Simulation summary

monoclinic Nb2Sn2O7 in C2/m, (001) face, terminated by half a plane of Sn, with O beneath, from the bulk band edges / r2SCAN / ionization energy 4.8 eV
trigonal Ca10P6O24Te in P-3, (01-11) face, O-terminated, with Ca and O beneath, from the bulk band edges / HSE06 / ionization energy 5.0 eV
clinopyroxene MnGeO3, (010) face, terminated by 2 O, with Mn beneath, from the bulk band edges / r2SCAN+U / ionization energy 5.7 eV
rhombohedral Sn3Co2Te3 in R-3, (01-12) face, terminated by half a plane of Sn, with 2 Te beneath, from the bulk band edges / r2SCAN / ionization energy 4.9 eV
PbFCl-type PrOCl, (001) face, Cl-terminated, with Pr beneath, from the bulk band edges / r2SCAN (remark: 4f levels left out) / ionization energy 7.5 eV
trigonal ScBiTeO6 in P-31c, (10-12) face, O-terminated, with O and O beneath, from the bulk band edges / HSE06 / ionization energy 7.3 eV
monoclinic Cd2Mg2Te3Se in C2, (11-1) face, MgCdTeSe-terminated, with CdTe beneath, from the bulk band edges / HSE06 / ionization energy 6.2 eV
triclinic Sm(NH2SO3)3·H2O in P-1, (001) face, terminated by O (out of SO), with half a plane of O, H, S (out of SO) and N2HO beneath, from the bulk band edges / HSE06 (remark: 4f levels left out) / ionization energy 9.5 eV